First-principles data

Compound	Space group	Theory	Result
C4H4Br4O4Pb3	Pbcn, #60	r2SCAN shifted to the HSE06 gap+SOC	n(0) 2.16; electronic contribution to the dielectric constant 4.65; real part of the complex refractive index at 589 nm 2.27; long-wavelength birefringence 0.017; optical anisotropy Δn (589 nm) 0.031; Abbe number (νd) 13
RbPuGeS4	P-1	r2SCAN+rVV10 shifted to the HSE06 gap	n(0) 2.12; electronic contribution to the dielectric constant 4.47; real part of the complex refractive index at 589 nm 2.19; long-wavelength birefringence 0.118; optical anisotropy Δn (589 nm) 0.147; Abbe number (νd) 17
Li5AmO6	C2/m	r2SCAN shifted to the HSE06 gap	n(0) 2.19; electronic contribution to the dielectric constant 4.80; real part of the complex refractive index at 589 nm 2.44; long-wavelength birefringence 0.069; optical anisotropy Δn (589 nm) 0.171; threshold energy for direct absorption of 1 per micrometer 2.13 eV
C15H16N4O4	C2221, #20	r2SCAN+rVV10 shifted to the HSE06 gap	n(0) 1.90; electronic contribution to the dielectric constant 3.61; real part of the complex refractive index at 589 nm 2.03; long-wavelength birefringence 0.109; optical anisotropy Δn (589 nm) 0.218; Abbe number (νd) 7.3
MgTc2O8	P-3m1, #164	r2SCAN+rVV10 shifted to the HSE06 gap	n(0) 2.01; electronic contribution to the dielectric constant 4.02; real part of the complex refractive index at 589 nm 2.08; long-wavelength birefringence 0.034; optical anisotropy Δn (589 nm) 0.038; Abbe number (νd) 20
LiCa2CuH6	Fm-3m, #225	r2SCAN shifted to the HSE06 gap	n(0) 2.56; electronic contribution to the dielectric constant 6.53; real part of the complex refractive index at 589 nm 3.03; threshold energy for direct absorption of 1 per micrometer 1.72 eV; calculated absorption onset energy minus bandgap 0.72 eV; threshold energy for direct absorption of 10 per micrometer 2.33 eV
LaRhTiO6	C2, #5	r2SCAN shifted to the HSE06 gap	n(0) 2.53; electronic contribution to the dielectric constant 6.40; real part of the complex refractive index at 589 nm 2.26; long-wavelength birefringence 0.303; optical anisotropy Δn (589 nm) 0.334; threshold energy for direct absorption of 1 per micrometer 1.76 eV
KTlCaCl6	P-31c, #163	r2SCAN+rVV10 shifted to the HSE06 gap	n(0) 1.74; electronic contribution to the dielectric constant 3.02; real part of the complex refractive index at 589 nm 1.78; long-wavelength birefringence 0.019; optical anisotropy Δn (589 nm) 0.023; Abbe number (νd) 22
Ca5As3H	P63/mcm, #193	r2SCAN shifted to the HSE06 gap	n(0) 2.89; electronic contribution to the dielectric constant 8.37; real part of the complex refractive index at 589 nm 3.41; long-wavelength birefringence 0.076; optical anisotropy Δn (589 nm) 0.177; threshold energy for direct absorption of 1 per micrometer 1.64 eV
Sr6Sc2Al4O15	C2, #5	r2SCAN shifted to the HSE06 gap	n(0) 1.79; electronic contribution to the dielectric constant 3.22; real part of the complex refractive index at 589 nm 1.82; long-wavelength birefringence 0.018; optical anisotropy Δn (589 nm) 0.018; Abbe number (νd) 47
CsSrPrBr6	P-31c, #163	r2SCAN+rVV10 shifted to the HSE06 gap	n(0) 1.70; electronic contribution to the dielectric constant 2.89; real part of the complex refractive index at 589 nm 1.73; long-wavelength birefringence 0.004; optical anisotropy Δn (589 nm) 0.004; Abbe number (νd) 31
In3AsP2	Cc, #9	r2SCAN+rVV10 shifted to the HSE06 gap	n(0) 3.14; electronic contribution to the dielectric constant 9.87; real part of the complex refractive index at 589 nm 3.53; long-wavelength birefringence 0.002; optical anisotropy Δn (589 nm) 0.004; threshold energy for direct absorption of 1 per micrometer 1.12 eV